Compound  Case  Method  Remark  Si–H separation at charge state 0 [Å]  Harmonic Si-H stretch frequency at charge 0 [cm⁻¹]  Anharmonic Si-H stretch wavenumber, charge state 0 [cm⁻¹]  Harmonic vibrational frequency of the Si-D stretch, charge 0 [cm⁻¹]  ν_anh(Si-D), charge 0 [cm⁻¹]
substitutional P on the Si sublattice with added H, close to the interface of SiO2 on Si(001) (model 3)  z = 0.3 Å into Si, with z = 0 at interface 1  DFT (r2SCAN)  one site in one model; the passivant doesn't stay bonded at the defect; this method missed its lab check  1.472  2310  2252  1662  1632